Simulation summary

KTa2S4 [Pmm2] by r2SCAN+rVV10 => calculated E_g 0.00 eV
PbCl2 [Fm-3m], temperature: 300 by PET-OMAD, anharmonic (SCPH), static frequency at 300 K (on a structure that the potential relaxed and DFT didn't) => lowest static optical phonon frequency at Γ (SCPH, ML potential, 300 K) 70 1/cm
Sc2InC [R-3m] by DFT (r2SCAN) => total magnetic moment per atom 0.00 μ_B/atom
CaAlGe [P-6m2] by DFT (PBEsol) => total magnetic moment per atom 0.00 μ_B/atom